Simulation summary

| formula | case | method | remark | result |
|---|---|---|---|---|
| AbbA CbA HfSSe/GaSe bilayer, HfSSe on top with its Se plane facing GaSe, then Hf, then S | sites lettered from the bottom, anions in capitals, strained to a common lattice | rev-vdW-DF2 | not checked against measurements | E_VBM − E_vac (top side) -5.894 eV; conduction band edge with respect to the vacuum level above the slab -5.152 eV |
| a bilayer of ZrSSe (S-Zr-Se from the bottom) in AbC AcB stacking | sites lettered from the bottom, anions in capitals | rev-vdW-DF2 with spin-orbit coupling | not checked against measurements | E_VBM(Γ) − E_vac (top side) -5.857 eV; layer 1 character of the valence-band maximum (bottom layer = 1) 58 %; layer 2 character of the valence-band maximum (bottom layer = 1) 42 %; conduction band minimum at M relative to the top vacuum level -5.388 eV; layer 1 character of the conduction-band minimum (bottom layer = 1) 17 %; layer 2 character of the conduction-band minimum (bottom layer = 1) 83 % |
| SnSSe (Se-Sn-S from the bottom) on SnSe2 bilayer in AbC AbC stacking | sites lettered from the bottom, anions in capitals, strained to a common lattice | rev-vdW-DF2 with spin-orbit coupling | not checked against measurements | E_VBM(Γ) − E_vac (top side) -6.310 eV; layer 1 character of the valence-band maximum (bottom layer = 1) 90 %; layer 2 character of the valence-band maximum (bottom layer = 1) 10 %; conduction band minimum at M relative to the top vacuum level -5.789 eV; layer 1 character of the conduction-band minimum (bottom layer = 1) 54 %; layer 2 character of the conduction-band minimum (bottom layer = 1) 46 % |
| an antiparallel bilayer of GaSe-type AlSe in AbbA BaaB stacking | sites lettered from the bottom, anions in capitals | r2SCAN+rVV10 | not checked against measurements | E_VBM − E_vac (top-side vacuum, k at 0.21 of Γ→K) -5.821 eV; layer 1 character of the valence-band maximum (bottom layer = 1) 50 %; layer 2 character of the valence-band maximum (bottom layer = 1) 50 %; conduction band minimum at M relative to the top vacuum level -3.920 eV; layer 1 character of the conduction-band minimum (bottom layer = 1) 50 %; layer 2 character of the conduction-band minimum (bottom layer = 1) 50 % |
| a bilayer of H-MoSTe (S-Mo-Te from the bottom) in AbA BaB stacking | sites lettered from the bottom, anions in capitals | rev-vdW-DF2 with spin-orbit coupling | not checked against measurements; rough, as the gap is nearly or fully closed | E_VBM − E_vac (top-side vacuum, k at 0.03 of Γ→K) -3.535 eV; layer 1 character of the valence-band maximum (bottom layer = 1) 97 %; layer 2 character of the valence-band maximum (bottom layer = 1) 3 %; E_CBM(0.56 Γ→K) − E_vac (top side) -3.531 eV; layer 1 character of the conduction-band minimum (bottom layer = 1) 4 %; layer 2 character of the conduction-band minimum (bottom layer = 1) 96 % |
| bilayer of GaSe-type GaInS2 (S-In-Ga-S from the bottom) on GaSe in AbbA CbbC stacking | sites lettered from the bottom, anions in capitals, strained to a common lattice | rev-vdW-DF2 | not checked against measurements | E_VBM − E_vac (top side) -5.643 eV; conduction band edge with respect to the vacuum level above the slab -4.607 eV |
| SnSSe (S-Sn-Se from the bottom) on ZrS2 bilayer in AbC AbC stacking | sites lettered from the bottom, anions in capitals, strained to a common lattice | optB86b-vdW | not checked against measurements | E_VBM − E_vac (top side) -5.966 eV; conduction band edge with respect to the vacuum level above the slab -5.273 eV |
| bilayer of GaSe-type GaInSe2 (Se-Ga-In-Se from the bottom) in AbbA BaaB stacking | sites lettered from the bottom, anions in capitals | r2SCAN+rVV10 | not checked against measurements | E_VBM − E_vac (top-side vacuum, k at 0.18 of Γ→K) -6.099 eV; layer 1 character of the valence-band maximum (bottom layer = 1) 33 %; layer 2 character of the valence-band maximum (bottom layer = 1) 67 %; E_CBM at Γ w.r.t. the vacuum above the top surface -4.614 eV; layer 1 character of the conduction-band minimum (bottom layer = 1) 71 %; layer 2 character of the conduction-band minimum (bottom layer = 1) 29 % |
| Janus monolayer Pb2SSe of SnS type with Pb–S in the top sublayer and Pb–Se in the bottom sublayer | relaxed from a polar start | HSE06 on r2SCAN+rVV10 geometries | not checked against measurements | valence band top relative to E_vac above the layer, at k = 0.84 kX on Γ–X -4.640 eV; conduction band minimum relative to the vacuum above (at 0.84 of the way from Γ to X) -2.598 eV |
| ZrS2/In2Te3 heterobilayer with polar α-In2Se3-type In2Te3 | 2×2 on √3×√3 cells, rotated by 30°, the polar layer strained to fit, the polar layer's dipole away from ZrS2, which lies on its sixfold side | rev-vdW-DF2 with spin-orbit coupling | not checked against measurements; rough, as the gap is nearly or fully closed | E_VBM − E_vac,above at Γ in the folded supercell BZ -5.575 eV; layer 1 character of the valence-band maximum (bottom layer = 1) 74 %; layer 2 character of the valence-band maximum (bottom layer = 1) 26 %; conduction band minimum at the supercell Γ point relative to the vacuum level above -5.533 eV; layer 1 character of the conduction-band minimum (bottom layer = 1) 2 %; layer 2 character of the conduction-band minimum (bottom layer = 1) 98 % |
| bilayer of GaSe-type GaInTe2 (Te-Ga-In-Te from the bottom) in AbbA BaaB stacking | sites lettered from the bottom, anions in capitals | r2SCAN+rVV10 | not checked against measurements | E_VBM − E_vac (top-side vacuum, k at 0.12 of Γ→K) -5.359 eV; layer 1 character of the valence-band maximum (bottom layer = 1) 42 %; layer 2 character of the valence-band maximum (bottom layer = 1) 58 %; conduction band minimum at M relative to the top vacuum level -4.211 eV; layer 1 character of the conduction-band minimum (bottom layer = 1) 59 %; layer 2 character of the conduction-band minimum (bottom layer = 1) 41 % |
| van der Waals bilayer of MoSSe in AbA BcB registry with the Se sides of its two Se-Mo-S layers facing each other | under a vertical pressure of 4 GPa, sites lettered from the bottom, anions in capitals | HSE06 on r2SCAN+rVV10 geometries | not checked against measurements | E_VBM(Γ) − E_vac (top side) -6.118 eV; layer 1 character of the valence-band maximum (bottom layer = 1) 44 %; layer 2 character of the valence-band maximum (bottom layer = 1) 56 %; conduction band edge at K with respect to the vacuum level above the slab -4.530 eV; layer 1 character of the conduction-band minimum (bottom layer = 1) 100 %; layer 2 character of the conduction-band minimum (bottom layer = 1) 0.00 % |
| antiparallel bilayer of H-WTe2 on ZrS2 in AbC BaB stacking | sites lettered from the bottom, anions in capitals, strained to a common lattice | r2SCAN+rVV10 | not checked against measurements; rough, as the gap is nearly or fully closed | K-point valence band edge referenced to the upper vacuum level -4.953 eV; layer 1 character of the valence-band maximum (bottom layer = 1) 0.00 %; layer 2 character of the valence-band maximum (bottom layer = 1) 100 %; conduction band minimum at M relative to the top vacuum level -4.974 eV; layer 1 character of the conduction-band minimum (bottom layer = 1) 100 %; layer 2 character of the conduction-band minimum (bottom layer = 1) 0.00 % |
| monolayer α-In2Se3-type Ga2Se2Te whose planes run Se, Ga, Se, Ga, Te from the bottom | the polar form is the one with its fourfold metal below, in the reversed form with its fourfold metal above, on the polar form's lattice | HSE06 on r2SCAN+rVV10 geometries | not checked against measurements | valence band maximum at 0.29 of the way from Γ to M relative to the upper vacuum level -5.249 eV; conduction band edge position Ec relative to the upper vacuum level, at 0.92 of the way from the zone center to M -3.243 eV |
| parallel bilayer of Sb2Te3 in AbCaB AbCaB stacking | sites lettered from the bottom, anions in capitals | rev-vdW-DF2 with spin-orbit coupling | not checked against measurements | valence band maximum at 0.09 of the way from Γ to M relative to the upper vacuum level -4.905 eV; layer 1 character of the valence-band maximum (bottom layer = 1) 50 %; layer 2 character of the valence-band maximum (bottom layer = 1) 50 %; E_CBM at Γ w.r.t. the vacuum above the top surface -4.697 eV; layer 1 character of the conduction-band minimum (bottom layer = 1) 50 %; layer 2 character of the conduction-band minimum (bottom layer = 1) 50 % |
| PtSSe-on-GaS heterobilayer in the AbbA BcA stacking, PtSSe planes S-Pt-Se bottom to top | sites lettered from the bottom, anions in capitals, strained to a common lattice | rev-vdW-DF2 with spin-orbit coupling | not checked against measurements | E_VBM − E_vac (top-side vacuum, k at 0.25 of Γ→K) -5.366 eV; layer 1 character of the valence-band maximum (bottom layer = 1) 32 %; layer 2 character of the valence-band maximum (bottom layer = 1) 68 %; conduction band edge position Ec relative to the upper vacuum level, at 0.46 of the way from the zone center to M -4.310 eV; layer 1 character of the conduction-band minimum (bottom layer = 1) 5 %; layer 2 character of the conduction-band minimum (bottom layer = 1) 95 % |
| bilayer of α-In2Se3-type In2Te3 (fourfold side down) in AbBcA CaAbC stacking | sites lettered from the bottom, anions in capitals | optB86b-vdW | not checked against measurements; rough, as the gap is nearly or fully closed; a layer's own planes slip at some shifts, so it may keep its form only by symmetry | E_VBM − E_vac (top side) -5.598 eV; conduction band edge with respect to the vacuum level above the slab -5.551 eV |
| bilayer of GaSe-type Ga2SeTe (Se-Ga-Ga-Te from the bottom) in AbbA BaaB stacking | sites lettered from the bottom, anions in capitals | r2SCAN+rVV10 | not checked against measurements | E_VBM(Γ) − E_vac (top side) -5.033 eV; layer 1 character of the valence-band maximum (bottom layer = 1) 100 %; layer 2 character of the valence-band maximum (bottom layer = 1) 0.00 %; E_CBM at Γ w.r.t. the vacuum above the top surface -3.691 eV; layer 1 character of the conduction-band minimum (bottom layer = 1) 18 %; layer 2 character of the conduction-band minimum (bottom layer = 1) 82 % |
| a 6-layer stack of MoS2 in AbA BcB AbA CaC AbA BcB stacking | sites lettered from the bottom, anions in capitals | LDA | not checked against measurements | E_VBM − E_vac (top side) -5.474 eV; conduction band edge with respect to the vacuum level above the slab -4.711 eV |
| 6L WS2 (AbA/CaC/AbA/BcB/AbA/BcB) | sites lettered from the bottom, anions in capitals | rev-vdW-DF2 with spin-orbit coupling | not checked against measurements | E_VBM(Γ) − E_vac (top side) -5.381 eV; layer 1 character of the valence-band maximum (bottom layer = 1) 1 %; layer 2 character of the valence-band maximum (bottom layer = 1) 7 %; layer 3 character of the valence-band maximum (bottom layer = 1) 24 %; layer 4 character of the valence-band maximum (bottom layer = 1) 39 %; layer 5 character of the valence-band maximum (bottom layer = 1) 24 % |
| an antiparallel bilayer of MgBr2 in AbC AcB stacking | sites lettered from the bottom, anions in capitals | r2SCAN+rVV10 | not checked against measurements | E_VBM(Γ) − E_vac (top side) -7.724 eV; layer 1 character of the valence-band maximum (bottom layer = 1) 45 %; layer 2 character of the valence-band maximum (bottom layer = 1) 55 % |
| PtSSe (Se-Pt-S from the bottom) on SnS2 bilayer in AbC AbC stacking | sites lettered from the bottom, anions in capitals, strained to a common lattice | rev-vdW-DF2 | not checked against measurements | E_VBM − E_vac (top side) -6.537 eV; conduction band edge with respect to the vacuum level above the slab -6.147 eV |
| bilayer of GaSe-type GaInS2 (S-In-Ga-S from the bottom) on SnS2 in AbC AbbA stacking | sites lettered from the bottom, anions in capitals, strained to a common lattice | rev-vdW-DF2 with spin-orbit coupling | not checked against measurements | E_VBM − E_vac (top-side vacuum, k at 0.28 of Γ→K) -6.238 eV; layer 1 character of the valence-band maximum (bottom layer = 1) 20 %; layer 2 character of the valence-band maximum (bottom layer = 1) 80 %; conduction band minimum at M relative to the top vacuum level -5.105 eV; layer 1 character of the conduction-band minimum (bottom layer = 1) 96 %; layer 2 character of the conduction-band minimum (bottom layer = 1) 4 % |
| WSSe/BP bilayer (WSSe as S-W-Se from the bottom, BP uppermost) in AbA Ca stacking | sites lettered from the bottom, anions in capitals, strained to a common lattice | HSE06 on r2SCAN+rVV10 geometries | not checked against measurements | K-point valence band edge referenced to the upper vacuum level -5.269 eV; layer 1 character of the valence-band maximum (bottom layer = 1) 81 %; layer 2 character of the valence-band maximum (bottom layer = 1) 19 %; conduction band edge at K with respect to the vacuum level above the slab -4.105 eV; layer 1 character of the conduction-band minimum (bottom layer = 1) 4 %; layer 2 character of the conduction-band minimum (bottom layer = 1) 96 % |
| TaOClI monolayer adopting the NbOI2 structure, bridging Cl and I alternating, metals dimerized across Cl | relaxed from a polar start | HSE06 on r2SCAN+rVV10 geometries | not checked against measurements; it has no polar well | valence band maximum relative to the vacuum above (at X) -6.171 eV; conduction band edge at Y with respect to the vacuum level above the slab -4.400 eV |
| a 4-layer stack of GaSe in AbbA CaaC AccA CbbC stacking | sites lettered from the bottom, anions in capitals | rev-vdW-DF2 | not checked against measurements | E_VBM − E_vac (top side) -5.448 eV; conduction band edge with respect to the vacuum level above the slab -4.413 eV |
| GaSe/In2Te3 heterobilayer with polar α-In2Se3-type In2Te3 | 2×2 on √3×√3 cells, rotated by 30°, the polar layer strained to fit, the polar layer's dipole towards GaSe, which lies on its fourfold side | r2SCAN+rVV10 | not checked against measurements | valence band maximum relative to the vacuum above (at 0.43 of the way from Γ to K in the supercell's folded zone) -4.795 eV; layer 1 character of the valence-band maximum (bottom layer = 1) 100 %; layer 2 character of the valence-band maximum (bottom layer = 1) 0.00 %; conduction band minimum at the supercell Γ point relative to the vacuum level above -3.849 eV; layer 1 character of the conduction-band minimum (bottom layer = 1) 70 %; layer 2 character of the conduction-band minimum (bottom layer = 1) 30 % |
| single CuInP2S6-type layer of CuBiP2Se6 | relaxed from a polar start, dipole pointing up | r2SCAN | not checked against measurements | E_VBM − E_vac (top side) -5.711 eV; conduction band edge with respect to the vacuum level above the slab -4.011 eV |
| AbbA CaB-stacked SnSSe/GaSe heterobilayer with SnSSe on top, ordered S-Sn-Se from the bottom | sites lettered from the bottom, anions in capitals, strained to a common lattice | rev-vdW-DF2 | not checked against measurements | E_VBM − E_vac (top side) -5.674 eV; conduction band edge with respect to the vacuum level above the slab -5.379 eV |
| monolayer GaSe-type InTe on a polar monolayer of α-In2Se3-type Ga2Se3 | √3×√3 on 2×2 cells, rotated by 30°, the polar layer strained to fit, the polar layer's dipole towards GaSe-type InTe, which lies on its fourfold side | rev-vdW-DF2 with spin-orbit coupling | not checked against measurements | valence band maximum relative to the vacuum above (at 0.54 of the way from Γ to M in the supercell's folded zone) -4.913 eV; layer 1 character of the valence-band maximum (bottom layer = 1) 100 %; layer 2 character of the valence-band maximum (bottom layer = 1) 0.00 %; conduction band minimum at the supercell Γ point relative to the vacuum level above -4.243 eV; layer 1 character of the conduction-band minimum (bottom layer = 1) 30 %; layer 2 character of the conduction-band minimum (bottom layer = 1) 70 % |
| 3-layer stack of α-In2Se3-type Ga2Se3 (fourfold side down) in AbBcA BcCaB CaAbC stacking | sites lettered from the bottom, anions in capitals | rev-vdW-DF2 with spin-orbit coupling | not checked against measurements; rough, as the gap is nearly or fully closed | valence band maximum at 0.29 of the way from Γ to M relative to the upper vacuum level -6.166 eV; layer 1 character of the valence-band maximum (bottom layer = 1) 0.00 %; layer 2 character of the valence-band maximum (bottom layer = 1) 0.00 %; layer 3 character of the valence-band maximum (bottom layer = 1) 100 %; E_CBM(0.04 Γ→K) − E_vac (top side) -6.237 eV; layer 1 character of the conduction-band minimum (bottom layer = 1) 3 % |
| an antiparallel bilayer of GaSe-type AlTe in AbbA CbbC stacking | sites lettered from the bottom, anions in capitals | r2SCAN+rVV10 | not checked against measurements | E_VBM − E_vac (top-side vacuum, k at 0.12 of Γ→K) -5.239 eV; layer 1 character of the valence-band maximum (bottom layer = 1) 50 %; layer 2 character of the valence-band maximum (bottom layer = 1) 50 %; conduction band edge position Ec relative to the upper vacuum level, at 0.91 of the way from the zone center to M -3.566 eV; layer 1 character of the conduction-band minimum (bottom layer = 1) 50 %; layer 2 character of the conduction-band minimum (bottom layer = 1) 50 % |